{"compound": "Ga3AlN4", "space_group": "P3m1", "system": "-0.5% biaxial strain in the (10-10) plane", "method": "DFT-PBEsol", "m_e* [m_0]": 0.21}
{"compound": "LiO3Ta", "space_group": "C2/c, #15", "system": "-3% (100) biaxial strain", "method": "DFT-PBE", "remark": "doubtful", "m_e* [m_0]": 2.23}